Calculations on Pr3GaSi3 (Imm2) with r2SCAN meta-GGA yield a ΔH_f of -0.80 eV per atom.
Calculations on ZrTe₄ (P4/mcc) with r2SCAN meta-GGA yield a ΔH_f of -0.66 eV per atom.
Calculations on Ba₆SnO₂ (C2/m) with r2SCAN+rVV10 yield a ΔH_f of -1.45 eV per atom.
Calculations on Ba₃Sb₂O₆ (P1̄) with r2SCAN meta-GGA yield a ΔH_f of -2.40 eV per atom.
Calculations on SrGaGe (P63/mmc) with r2SCAN meta-GGA yield a ΔH_f of -0.64 eV per atom.
With r2SCAN+rVV10, we obtain for Ca₁₀Sb₄O₃ (I4/mmm) a ΔH_f of -1.86 eV per atom.
With HSE06 hybrid DFT, we obtain for Ca₃Al₂O₆ (I4/mmm) a ΔH_f of -3.06 eV per atom. Measurements on Ca3Al2O6 (Pa-3) find a formation enthalpy of -3559 kJ/mol, or -3.353 eV/atom (298 K).
With r2SCAN meta-GGA, we obtain for Sc7Cl12 (R3) a ΔH_f of -2.10 eV per atom.
With r2SCAN meta-GGA, we obtain for ordered CdGeAs₁.₅P₀.₅ (C2) a ΔH_f of -0.15 eV per atom.
Calculations on NiV₁₁O₁₈ (P1) with r2SCAN meta-GGA yield a ΔH_f of -2.56 eV per atom.
Calculations on CuInSnS₄ (Imma) with r2SCAN meta-GGA yield a ΔH_f of -0.60 eV per atom.
Calculations on Li8Pb3 (R-3m) with r2SCAN+rVV10 yield a ΔH_f of -0.38 eV per atom.